ordered CaZr0.5Ti0.5N2 (1 0 -1) in P2/m (N-terminated, with CaZr beneath, from the bulk band edges) was studied in HSE06, where its VBM depth below vacuum equals 3.36 eV.
Within r2SCAN, MoTa2O6 (1 0 0) in C2/m (Mo-terminated, with O beneath, from the bulk band edges) is found to have a VBM depth below vacuum of 4.11 eV.
The (001) surface of Ga2TiO5 in Cmcm (ending in Ga over O, from the bulk band edges) was studied in HSE06, where its VBM depth below vacuum equals 7.48 eV.
The (210) surface of perovskite KNiF3 in Pm-3m (ending in KF over NiF2, from the bulk band edges) was studied in r²SCAN+U, where its VBM depth below vacuum equals 6.41 eV.
rock-salt strontium oxide (1 1 0) in Fm-3m (SrO-terminated, with SrO beneath, from the bulk band edges) was studied in r2SCAN, where its VBM depth below vacuum equals 3.94 eV.
Within r2SCAN, NZP-type SrZr4P6O24 (10-14) (O-terminated, with ZrO beneath, from the bulk band edges) is found to have a VBM depth below vacuum of 7.56 eV.
Within r²SCAN+U, V2FeAgO7 (0 1 0) in P-1 (O-terminated, with AgFeO2, O and O beneath, from the bulk band edges) is found to have a VBM depth below vacuum of 6.32 eV.
beta-tin tetraborate (0 1 0) (terminated by Sn (out of SnB2), with 2 O, 2 B (out of SnB2) and O beneath, from the bulk band edges) was studied in r2SCAN, where its VBM depth below vacuum equals 5.22 eV.
Within HSE06, ordered Hf0.875Zr0.125O2 (1 0 1) in I-4m2 (terminated by 2 O, with 2 O and 4 Hf beneath, from the bulk band edges) is found to have a VBM depth below vacuum of 8.23 eV.
The (100) surface of BaCuO2(O2) in P-1 (ending in O over O and O, from the bulk band edges) was studied in r2SCAN, where its VBM depth below vacuum equals 5.09 eV.
The (001) surface of Sr2BN2F in Pnma (ending in Sr over N, from the bulk band edges) was studied in HSE06, where its VBM depth below vacuum equals 4.91 eV.
Within HSE06, RhTe6Br3 (10-10) in R-3c (Br-terminated, with Te, Te, Te and RhBr beneath, from the bulk band edges) is found to have a VBM depth below vacuum of 6.35 eV.